At the ωB97X-D3(BJ) level, gaseous Ge(OH)(acac)⁻ (doublet, anion of: (acetylacetonato)(hydroxo)germanium) shows a Hirshfeld partial charge on germanium of 0.16 e, a hydroxo ligand Hirshfeld charge q(OH) of -0.30 e, a Hirshfeld charge on the 2,4-pentanedionato ligand of -0.86 e, a spin population (Hirshfeld) of the germanium atom of 0.03, a Hirshfeld ρ$_{s}$(OH ligand) of 0.01 and a Hirshfeld spin population on the acetylacetonato ligand of 0.96.
At the ωB97X-D3(BJ) level, gaseous GeF2(OH) (name: difluoro(hydroxo)germanium) shows a Hirshfeld partial charge on germanium of 0.58 e, a lowest net atomic charge on F from Hirshfeld population analysis of -0.23 e, a maximum Hirshfeld atomic charge q$_{max}$(F) of -0.22 e, a hydroxo ligand Hirshfeld charge q(OH) of -0.12 e, a spin population (Hirshfeld) of the germanium atom of 0.66 and a Hirshfeld spin population ρ$_{spin}$ of each F of 0.09.
At the ωB97X-D3(BJ) level, gaseous GeF3(OH)⁺ (doublet, cation of: trifluoro(hydroxy)germane) shows a Hirshfeld partial charge on germanium of 0.92 e, a Hirshfeld charge per F atom of -0.11 e, a hydroxo ligand Hirshfeld charge q(OH) of 0.43 e, a spin population (Hirshfeld) of the germanium atom of 0.02, a Hirshfeld spin population ρ$_{spin}$ of each F of 0.00 and a Hirshfeld ρ$_{s}$(OH ligand) of 0.96.
According to ωB97X-D3(BJ), gaseous GeFBr2⁺ (singlet, cation of: dibromofluorogermyl radical) has a Hirshfeld partial charge on germanium of 0.71 e, a Hirshfeld partial charge on fluorine of -0.13 e and a Hirshfeld charge per Br atom of 0.21 e.